Crystal	System	Theory	Remark	Result
amorphous InGaZnO4	O atom (bonded to 1 In, 1 Ga and 2 Zn; 3.25 Å from the defect) at an O vacancy holding two H (charge 0; as one H on metal and a hydroxyl; the missing O was bonded to 3 In; nearest metals In at 2.0 Å, In at 2.1 Å, In at 2.3 Å, Zn at 3.0 Å and Zn at 3.2 Å)	r2SCAN meta-GGA	such values missed their lab check; a learned potential made the glass; it may ionize in a larger cell; includes a lasting rearrangement of the glass	C_Q(¹⁷O) 1.57 MHz; asymmetry parameter η of the electric field gradient tensor 0.42
amorphous In-Ga-Zn oxide (In:Ga:Zn = 4:1:1)	O atom (bonded to 2 In and 1 Ga at 1.93 to 2.15 Å), defect-free, quenched sample 1	LAK on r2SCAN geometries	such values missed their lab check; a learned potential made the glass	C_Q(¹⁷O) 2.66 MHz
amorphous phase of In-Ga-Zn-O with 5:1:6 cation stoichiometry	O atom (bonded to 3 In and 1 Zn; 3.82 Å from the defect) at interstitial H (charge -1; as H on metal; nearest metals In at 1.8 Å, Zn at 2.2 Å, Zn at 2.5 Å, Zn at 3.2 Å and In at 3.3 Å)	LAK on r2SCAN geometries	such values missed their lab check; a learned potential made the glass; usually not the lowest form at this charge	C_Q(¹⁷O) -1.56 MHz
amorphous phase of In-Ga-Zn-O with 5:1:3 cation stoichiometry	O atom (bonded to 2 In and 2 Zn; 3.26 Å from the defect) at interstitial H (charge -1; as a hydroxyl; nearest metals Zn at 2.4 Å, In at 2.5 Å, In at 2.6 Å, In at 2.9 Å and In at 3.1 Å)	HSE06 on r2SCAN geometries	such values missed their lab check; a learned potential made the glass; it may ionize in a larger cell; metals trap two of the electrons, and in HSE06 such forms are almost never as stable as charge +1; includes a lasting rearrangement of the glass	C_Q(¹⁷O) 3.34 MHz